The reaction O-[C5H10F3Si]* + MoCl5 → O-MoCl4* + [C5H10F3Si]Cl at a full inhibitor layer of (dimethylamino)dimethyl(3,3,3-trifluoropropyl)silane (bound by SiMe2(C2H4CF3)(NMe2) + H* → SiC5H10F3* + C2H7N; 1.8 per nm²) on a-Al2O3 slab with 7.2 surface OH per nm² (cell footprint 1.11 nm², gas pressure set to 10 Pa) was studied in transition-state theory on HSE06-D3(BJ)//r²SCAN+rVV10 (remark: not checked against measurements; a higher saddle may lie on the way; an unconfirmed saddle; one patch of a glass that a learned potential made; other bonds change too; the slab has a lower form; with estimated vibrations), where its base-10 logarithm of the per-site net rate in s⁻¹ at 250 °C, assuming no competing reactions equals -6.2 and its base-10 logarithm of the per-site net rate in s⁻¹ at 550 °C, assuming no competing reactions equals -4.9. The reaction Ru(tmm)(CO)3 → C7H5O3Ru* + H* (by C-H scission; Ru(tmm)(CO)3 = tricarbonyl(trimethylenemethane)ruthenium) at a full inhibitor layer of butanal (bound by butanal → C4H7O* + ½ H2; 4.0 per nm²), less one molecule per cell, on bare W(110) slab (cell footprint 1.48 nm², gas pressure set to 10 Pa) was studied in transition-state theory on r²SCAN+rVV10 (remark: not checked against measurements; from a constrained structure, not a true saddle; no path to this product was searched; the inhibitors move aside, over an unknown barrier; the top may be a constrained point on the way into the layer; with estimated vibrations), where its base-10 logarithm of the per-site net rate in s⁻¹ at 150 °C, assuming no competing reactions equals -4.6, its base-10 logarithm of the per-site net rate in s⁻¹ at 250 °C, assuming no competing reactions equals -4.4 and its base-10 logarithm of the per-site net rate in s⁻¹ at 350 °C, assuming no competing reactions equals -4.2. Within transition-state theory on HSE06-D3(BJ)//r²SCAN+rVV10, the reaction [C4H9S]* + Hf(NMe2)4 → NMe2* + [C4H9S]Hf(NMe2)3 (Hf(NMe2)4 = tetrakis(dimethylamido)hafnium) at a full inhibitor layer of butanethiol (bound by BuSH + OH* → C4H9S* + H2O; 5.8 per nm²) on hydroxyl-covered hexagonal La2O3(0001) (OH coverage 10.0 nm⁻²) (cell footprint 1.20 nm², gas pressure set to 10 Pa) (remark: not checked against measurements; from a constrained structure, not a true saddle; the final products' energy is unknown; the slab has a lower form; the surface has many forms, and lower ones may exist; with estimated vibrations) is found to have a base-10 logarithm of the per-site net rate in s⁻¹ at 150 °C, assuming no competing reactions of -114.4, a base-10 logarithm of the per-site net rate in s⁻¹ at 250 °C, assuming no competing reactions of -94.1 and a base-10 logarithm of the per-site net rate in s⁻¹ at 350 °C, assuming no competing reactions of -80.3. Within transition-state theory on rev-vdW-DF2//r²SCAN+rVV10, the reaction [C6H9]* + RuO4 → [C6H9]O2RuO2* at a full inhibitor layer of 1-hexyne (bound by BuCCH → C6H9* + ½ H2; 5.6 per nm²), less one molecule per cell, on bare TiN(100) (1.78 nm² cell, gas at 10 Pa) (remark: not checked against measurements; an unconfirmed saddle; its electronic state is in doubt; other bonds change too; the adsorbed precursor is ionized, so this holds only at about one per cell; with estimated vibrations) is found to have a base-10 logarithm of the per-site net rate in s⁻¹ at 150 °C, assuming no competing reactions of 4.3, a base-10 logarithm of the per-site net rate in s⁻¹ at 250 °C, assuming no competing reactions of 4.3 and a base-10 logarithm of the per-site net rate in s⁻¹ at 350 °C, assuming no competing reactions of 4.2. The reaction [C8H17O3P]H* + HfCl4 → [C8H17O3P]HfCl3* + HCl at a full inhibitor layer of octylphosphonic acid (bound by OctPO3H2 + OH* → PC8H18O3* + H2O; 4.1 per nm²), less one molecule per cell, on a-SiO2 slab with 4.1 surface OH per nm² (cell footprint 1.45 nm², gas pressure set to 10 Pa) was studied in transition-state theory on rev-vdW-DF2//r²SCAN+rVV10 (remark: not checked against measurements; a higher saddle may lie on the way; from a constrained structure, not a true saddle; one patch of a glass that a learned potential made; the products lie above the transition state; the reference layer relaxed to a lower form; the separated products may be too high; the slab has a lower form; with estimated vibrations), where its base-10 logarithm of the per-site net rate in s⁻¹ at 150 °C, assuming no competing reactions equals 0.9, its base-10 logarithm of the per-site net rate in s⁻¹ at 250 °C, assuming no competing reactions equals 0.7 and its base-10 logarithm of the per-site net rate in s⁻¹ at 350 °C, assuming no competing reactions equals 0.6. Within transition-state theory on r²SCAN+rVV10, the reaction MoCl5 → MoCl4* + Cl* at a full inhibitor layer of 1,3-diisopropylimidazol-2-ylidene (bound by IiPr → C9H15N2* + ½ H2; 2.0 per nm²) on bare Mo(110) slab (cell footprint 1.54 nm², gas pressure set to 10 Pa) (remark: not checked against measurements; each molecule is taken to wait as the bound ion; from a constrained structure, not a true saddle; the adsorbed precursor is ionized, so this holds only at about one per cell; the product can fall back, so it assumes a further step that takes 1 s; the reference layer relaxed to a lower form; with estimated vibrations) is found to have a base-10 logarithm of the per-site net rate in s⁻¹ at 250 °C, assuming no competing reactions of 1.8, a base-10 logarithm of the per-site net rate in s⁻¹ at 400 °C, assuming no competing reactions of 1.1 and a base-10 logarithm of the per-site net rate in s⁻¹ at 550 °C, assuming no competing reactions of 0.7. The reaction C6H9* + H2O → BuCCH + OH* at a full inhibitor layer of 1-hexyne (bound by BuCCH → C6H9* + ½ H2; 6.3 per nm²) on bare Ru(0001) slab (cell footprint 1.57 nm², gas pressure set to 10 Pa) was studied in transition-state theory on r²SCAN+rVV10 (remark: this method missed its lab check on layers' densities and losses; a higher saddle may lie on the way; a lower path may exist; other bonds change too; the loss may only thin the layer), where its base-10 logarithm of the per-site net rate in s⁻¹ at 150 °C, assuming no competing reactions equals -19.0, its base-10 logarithm of the per-site net rate in s⁻¹ at 250 °C, assuming no competing reactions equals -13.7, its base-10 logarithm of the per-site net rate in s⁻¹ at 350 °C, assuming no competing reactions equals -10.1 and its base-10 logarithm of the per-site net rate in s⁻¹ at 450 °C, assuming no competing reactions equals -7.6. Within transition-state theory on rev-vdW-DF2//r²SCAN+rVV10, the reaction C2H3O2* → CH3* + CO2 at a full inhibitor layer of acetic acid (bound by AcOH → C2H3O2* + ½ H2; 7.2 per nm²) on bare Pt(111) slab (lateral cell area: 1.67 nm²) (remark: r2SCAN+rVV10 missed its lab check on layers' densities and losses; a higher saddle may lie on the way; faster ways of decomposing weren't searched) is found to have a base-10 logarithm of the per-site net rate in s⁻¹ at 150 °C, assuming no competing reactions of -14.8, a base-10 logarithm of the per-site net rate in s⁻¹ at 250 °C, assuming no competing reactions of -9.4, a base-10 logarithm of the per-site net rate in s⁻¹ at 350 °C, assuming no competing reactions of -5.8 and a base-10 logarithm of the per-site net rate in s⁻¹ at 450 °C, assuming no competing reactions of -3.1. The reaction Hf(NMe2)4 → HfC8H24N4(H)* (in which the surface's O-H bond parts, with what it took from the surface in brackets; Hf(NMe2)4 = tetrakis(dimethylamido)hafnium) at a full inhibitor layer of dichlorodimethylsilane (bound by SiMe2Cl2 + H* → SiC2H6Cl* + HCl; 3.3 per nm²), less one molecule per cell, on a-HfO2 slab with 6.7 surface OH per nm² (cell footprint 1.19 nm², gas pressure set to 10 Pa) was studied in transition-state theory on HSE06-D3(BJ)//r²SCAN+rVV10 (remark: not checked against measurements; a product has no bond to the surface, and might desorb; one patch of a glass that a learned potential made; the product can fall back, so it assumes a further step that takes 1 s; with estimated vibrations), where its base-10 logarithm of the per-site net rate in s⁻¹ at 150 °C, assuming no competing reactions equals -15.7, its base-10 logarithm of the per-site net rate in s⁻¹ at 250 °C, assuming no competing reactions equals -16.7 and its base-10 logarithm of the per-site net rate in s⁻¹ at 350 °C, assuming no competing reactions equals -17.3. Within transition-state theory on r²SCAN+rVV10, the reaction [C2H3O2]* + HfCpCl3 → Cl* + [C2H3O2]Hf(C5H5)Cl2* (HfCpCl3 = trichloro(cyclopentadienyl)hafnium) at a full inhibitor layer of acetic acid (bound by AcOH → C2H3O2* + ½ H2; 6.7 per nm²) on bare Cu(111) slab (cell footprint 1.48 nm², gas pressure set to 10 Pa) (remark: not checked against measurements; the product can fall back, so it assumes a further step that takes 1 s; with estimated vibrations) is found to have a base-10 logarithm of the per-site net rate in s⁻¹ at 150 °C, assuming no competing reactions of -4.7, a base-10 logarithm of the per-site net rate in s⁻¹ at 250 °C, assuming no competing reactions of -4.4 and a base-10 logarithm of the per-site net rate in s⁻¹ at 350 °C, assuming no competing reactions of -5.7. The reaction Hf(NMe2)4 → C8H23HfN4* + H* (by C-H scission; Hf(NMe2)4 = tetrakis(dimethylamido)hafnium) on bare RuO2(110) (1.18 nm² cell, gas at 10 Pa) was studied in transition-state theory on r²SCAN+rVV10 (remark: this method missed its lab check on sticking probabilities; r2SCAN+rVV10's magnetism here may be an artefact; the product can fall back, so it assumes a further step that takes 1 s; with estimated vibrations), where its base-10 logarithm of the per-site net rate in s⁻¹ at 150 °C, assuming no competing reactions equals 0.8, its base-10 logarithm of the per-site net rate in s⁻¹ at 250 °C, assuming no competing reactions equals 0.6, its base-10 logarithm of the per-site net rate in s⁻¹ at 350 °C, assuming no competing reactions equals 0.5 and its base-10 logarithm of the per-site net rate in s⁻¹ at 450 °C, assuming no competing reactions equals 0.4. The reaction O-H* + Ru(EtCp)2 → O-Ru(EtCp)* + EtCpH (Ru(EtCp)2 = bis(ethylcyclopentadienyl)ruthenium) at a full inhibitor layer of aniline (bound by aniline + OH* → C6H6N* + H2O; 2.7 per nm²), less one molecule per cell, on amorphous MoO3 with 4.1 OH per nm² (a model of molybdenum's native oxide) (1.46 nm² cell, gas at 10 Pa) was studied in transition-state theory on optB88-vdW//r²SCAN+rVV10 (remark: not checked against measurements; an unconfirmed saddle; one patch of a glass that a learned potential made; with estimated vibrations), where its base-10 logarithm of the per-site net rate in s⁻¹ at 150 °C, assuming no competing reactions equals -6.8, its base-10 logarithm of the per-site net rate in s⁻¹ at 250 °C, assuming no competing reactions equals -4.6 and its base-10 logarithm of the per-site net rate in s⁻¹ at 350 °C, assuming no competing reactions equals -3.1.